Computed values

Au<sub>2</sub>Ag<sub>6</sub>Sb in Immm | DFT-r2SCAN | N(E) within ~0.2 eV of E<sub>F</sub> 0.239 states/eV per atom
Sc<sub>4</sub>NbCo<sub>5</sub> in P4/mmm | DFT-r2SCAN | N(E) within ~0.2 eV of E<sub>F</sub> 0.446 states/eV per atom | spin polarization near E<sub>F</sub> 51.46 % | largest local spin magnetic moment μ<sub>spin</sub> 1.332 μ_B
Y<sub>3</sub>PtIn<sub>3</sub>Sn<sub>2</sub>, (10-10) film, thickness: approx. 13 Å, indexing: ordered cell, substitution: Pb for outermost Sn | DFT-HSE06 | N(E) within ~0.2 eV of E<sub>F</sub> 0.256 states/eV per atom
MnIr<sub>4</sub> in I4/m, (0 0 1) face, film 7.6 angstroms in thickness | BLYP (remark: not the ground state) | N(E) within ~0.2 eV of E<sub>F</sub> 1.291 states/eV per atom | spin polarization near E<sub>F</sub> 10.24 % | largest local spin magnetic moment μ<sub>spin</sub> 3.862 μ_B
Co2Pt in Pnma, (100) surface, 7.7 Å film | DFT (LDA) | N(E) within ~0.2 eV of E<sub>F</sub> 1.183 states/eV per atom | spin polarization near E<sub>F</sub> -59.77 % | largest local spin magnetic moment μ<sub>spin</sub> 1.932 μ_B
Ni<sub>5</sub>Zn<sub>2</sub>As in I4/mmm | DFT-PBEsol | N(E) within ~0.2 eV of E<sub>F</sub> 0.780 states/eV per atom | Voigt–Reuss–Hill shear modulus 67.41 GPa | E<sub>Hill</sub> 180.7 GPa | elastic stiffness c11 252.0 GPa | elastic stiffness c12 143.4 GPa | elastic stiffness c13 167.7 GPa
Sc<sub>2</sub>Cr<sub>2</sub>CSi<sub>2</sub> in C2/m, (1 0 0) face, film 8.5 angstroms in thickness | DFT-r2SCAN | N(E) within ~0.2 eV of E<sub>F</sub> 0.528 states/eV per atom | spin polarization near E<sub>F</sub> 4.08 % | largest local spin magnetic moment μ<sub>spin</sub> 3.073 μ_B
Hf<sub>2</sub>TaC<sub>2</sub>N in P3m1, (11-20) face, film 8.0 angstroms in thickness | DFT-PBEsol | N(E) within ~0.2 eV of E<sub>F</sub> 0.380 states/eV per atom
AgZn<sub>4</sub> in I4/m, (1 1 0) face, film 13.0 angstroms in thickness | r2SCAN+D3(BJ)-ATM | N(E) within ~0.2 eV of E<sub>F</sub> 0.308 states/eV per atom
HfFeNiSi2 in I-4m2, (100) surface, 7.4 Å film | BEEF-vdW | N(E) within ~0.2 eV of E<sub>F</sub> 0.822 states/eV per atom | spin polarization near E<sub>F</sub> 11.30 % | largest local spin magnetic moment μ<sub>spin</sub> 1.154 μ_B
Ta<sub>2</sub>Nb in P-3m1, (10-10) face, film 16.1 angstroms in thickness | DFT-PBEsol | N(E) within ~0.2 eV of E<sub>F</sub> 1.399 states/eV per atom
Y<sub>2</sub>RhSn in P2<sub>1</sub>/m, (1 0 0) face, film 5.8 angstroms in thickness | DFT-r2SCAN | N(E) within ~0.2 eV of E<sub>F</sub> 0.790 states/eV per atom
Mg5Rh6Cu in Immm, (001) surface, 19.4 Å film | r2SCAN+SOC | N(E) within ~0.2 eV of E<sub>F</sub> 0.873 states/eV per atom
LaO in I-43m | DFT-r2SCAN | N(E) within ~0.2 eV of E<sub>F</sub> 0.687 states/eV per atom
BaPdZnSb<sub>2</sub> in P4/nmm, (1 1 0) face, film 7.1 angstroms in thickness | DFT-HSE06 | N(E) within ~0.2 eV of E<sub>F</sub> 0.305 states/eV per atom
MgIr<sub>2</sub>O<sub>6</sub> in P4<sub>2</sub>/mnm, (0 0 1) face, film 9.3 angstroms in thickness | DFT-HSE06 | N(E) within ~0.2 eV of E<sub>F</sub> 0.515 states/eV per atom
Y<sub>3</sub>PtPd<sub>2</sub>Sn<sub>3</sub> in P-62m, (10-10) face, film 6.4 angstroms in thickness | DFT-r2SCAN | N(E) within ~0.2 eV of E<sub>F</sub> 0.675 states/eV per atom
Sr<sub>3</sub>YZn<sub>4</sub> in P4/mmm, (1 1 0) face, film 7.9 angstroms in thickness | DFT-r2SCAN (remark: doubtful) | N(E) within ~0.2 eV of E<sub>F</sub> 0.971 states/eV per atom
Ti2Rh in I4/mmm, (001) surface, 9.7 Å film | DFT-PBEsol | N(E) within ~0.2 eV of E<sub>F</sub> 1.514 states/eV per atom
HfCuZn in P-6m2, (11-20) face, film 10.7 angstroms in thickness | TASK | N(E) within ~0.2 eV of E<sub>F</sub> 0.699 states/eV per atom
ordered Ba<sub>0.75</sub>Ca<sub>0.25</sub> in P-6m2 | DFT-PBEsol | N(E) within ~0.2 eV of E<sub>F</sub> 1.484 states/eV per atom | mean Fermi velocity ⟨v<sub>F</sub>⟩ 1.967 10⁵ m/s
TiV2Ru in F-43m, (110) surface, 6.4 Å film | DFT-HSE06 | N(E) within ~0.2 eV of E<sub>F</sub> 0.972 states/eV per atom
CaMnAsH in P4/nmm, (1 0 0) face, film 3.8 angstroms in thickness | PBEsol+SOC (remark: doubtful: the k-mesh, or the interpolation on it, may be too coarse) | N(E) within ~0.2 eV of E<sub>F</sub> 0.613 states/eV per atom
Ti<sub>3</sub>PdAl<sub>2</sub> in Cmmm, (1 0 0) face, film 5.7 angstroms in thickness | DFT-r2SCAN | N(E) within ~0.2 eV of E<sub>F</sub> 1.115 states/eV per atom